r2SCAN+rVV10 gives AgBaLaSSe₂ [Cmcm, No. 63] an Ag RMS displacement per axis at 298 K of 0.118 Å, a Ba RMS displacement per axis at 298 K of 0.110 Å, a La RMS displacement per axis at 298 K of 0.089 Å, a Se RMS displacement per axis at 298 K of 0.100 Å and a S RMS displacement per axis at 298 K of 0.095 Å.
r2SCAN predicts that CuScZrSe4 [Imma] has a Cu RMS displacement per axis at 298 K of 0.112 Å, a Sc RMS displacement per axis at 298 K of 0.097 Å, a Zr RMS displacement per axis at 298 K of 0.097 Å and a Se RMS displacement per axis at 298 K of 0.092 Å.
r2SCAN predicts that CHf₄N₃ [Pm3̄m, No. 221] has a Hf RMS displacement per axis at 298 K of 0.051 Å, a C RMS displacement per axis at 298 K of 0.058 Å and a N RMS displacement per axis at 298 K of 0.060 Å.
r2SCAN+U predicts that orthorhombic trinickel bis(arsenate) has a Ni RMS displacement per axis at 298 K of 0.067 Å, an As RMS displacement per axis at 298 K of 0.057 Å and an O RMS displacement per axis at 298 K of 0.075 Å.
r2SCAN predicts that Ca₃YAs₃ (calcium yttrium arsenide) [P2₁3, No. 198] has a Ca RMS displacement per axis at 298 K of 0.098 Å, an Y RMS displacement per axis at 298 K of 0.093 Å and an As RMS displacement per axis at 298 K of 0.091 Å.
r2SCAN+U predicts that Fe₂PdO₅ (iron palladium oxide) [C2/c, No. 15] has a Fe RMS displacement per axis at 298 K of 0.066 Å, a Pd RMS displacement per axis at 298 K of 0.052 Å and an O RMS displacement per axis at 298 K of 0.075 Å.
r2SCAN predicts that Au2O3 [Fdd2] has an Au RMS displacement per axis at 298 K of 0.066 Å and an O RMS displacement per axis at 298 K of 0.081 Å.
r2SCAN gives ordered Ba₀.₈Sr₀.₂O [I4/m, No. 87] a Ba RMS displacement per axis at 298 K of 0.096 Å, a Sr RMS displacement per axis at 298 K of 0.096 Å and an O RMS displacement per axis at 298 K of 0.114 Å.
r2SCAN gives matlockite lead chloride fluoride a Pb RMS displacement per axis at 298 K of 0.121 Å, a Cl RMS displacement per axis at 298 K of 0.125 Å and a F RMS displacement per axis at 298 K of 0.117 Å.
r2SCAN+rVV10 gives ordered W₀.₅Mo₀.₅Te₁.₅Se₀.₅ [P3m1, No. 156] a W RMS displacement per axis at 298 K of 0.073 Å, a Mo RMS displacement per axis at 298 K of 0.073 Å, a Te RMS displacement per axis at 298 K of 0.078 Å and a Se RMS displacement per axis at 298 K of 0.079 Å.
r2SCAN predicts that sodium indate [R3̄m, No. 166] has a Na RMS displacement per axis at 298 K of 0.099 Å, an In RMS displacement per axis at 298 K of 0.065 Å and an O RMS displacement per axis at 298 K of 0.076 Å.
r2SCAN gives Sr2Pd3O8 [C2/m] a Sr RMS displacement per axis at 298 K of 0.082 Å, a Pd RMS displacement per axis at 298 K of 0.066 Å and an O RMS displacement per axis at 298 K of 0.087 Å.
r2SCAN gives Hf₂Ag intermetallic [I4/mmm, No. 139] a Hf RMS displacement per axis at 298 K of 0.069 Å and an Ag RMS displacement per axis at 298 K of 0.099 Å.
r2SCAN predicts that bismuth copper oxysulfide [P4/nmm, No. 129] has a Bi RMS displacement per axis at 298 K of 0.094 Å, a Cu RMS displacement per axis at 298 K of 0.142 Å, an O RMS displacement per axis at 298 K of 0.087 Å and a S RMS displacement per axis at 298 K of 0.100 Å.
r2SCAN predicts that SrCa3S4 [Cmmm] has a Sr RMS displacement per axis at 298 K of 0.085 Å, a Ca RMS displacement per axis at 298 K of 0.091 Å and a S RMS displacement per axis at 298 K of 0.088 Å.
r2SCAN predicts that τ7-Al₃Fe₂Si₃ has a Fe RMS displacement per axis at 298 K of 0.056 Å, an Al RMS displacement per axis at 298 K of 0.085 Å and a Si RMS displacement per axis at 298 K of 0.079 Å.